DFT results

Q: What does r2SCAN give for Sc2InSe (10-11) (P6_3/mmc) (terminated by half a plane of Se over In)?
A: The outward displacement of the outermost Se atoms relative to the slab centre is 0.06 Å.

Q: What does r2SCAN give for the (010) surface of TiAsSe (Immm) (ending in half a plane of As over TiSe)?
A: The outward displacement of the outermost As atoms relative to the slab centre is -0.01 Å.

Q: What does r²SCAN+rVV10 give for the (101) surface of CrSbSe3 (Pnma) (ending in Sb over half a plane of Se and Se)?
A: The outward displacement of the outermost Sb atoms relative to the slab centre is -0.25 Å.

Q: What does r²SCAN+rVV10 give for the (010) surface of C2H4O6P2Sn2 (P21/c) (ending in O over O and Sn)?
A: The outward displacement of the outermost O atoms relative to the slab centre is 0.56 Å.